Calculated properties

intermetallic TiNi₄Zn in F4̄3m, cubic by r2SCAN → ε2 at 3 eV excluding the intraband (Drude) term 12, ε2 at 5 eV excluding the intraband (Drude) term 7.9
CrCoH in Pmma by r2SCAN → ε2 at 0.5 eV excluding the intraband (Drude) term 39, ε2 at 0.75 eV excluding the intraband (Drude) term 37, ε2 at 1 eV excluding the intraband (Drude) term 35, ε2 at 1.25 eV excluding the intraband (Drude) term 35, ε2 at 1.5 eV excluding the intraband (Drude) term 35, ε2 at 2 eV excluding the intraband (Drude) term 34
intermetallic LaPd₃Zn₉ in C2/m, monoclinic by r2SCAN → ε2 at 3 eV excluding the intraband (Drude) term 9.0, ε2 at 5 eV excluding the intraband (Drude) term 6.2
intermetallic Ba₃Zn₈ in Immm, orthorhombic by r2SCAN → ε2 at 0.5 eV excluding the intraband (Drude) term 80, ε2 at 0.75 eV excluding the intraband (Drude) term 56, ε2 at 1 eV excluding the intraband (Drude) term 41, ε2 at 1.25 eV excluding the intraband (Drude) term 32, ε2 at 1.5 eV excluding the intraband (Drude) term 19, ε2 at 2 eV excluding the intraband (Drude) term 11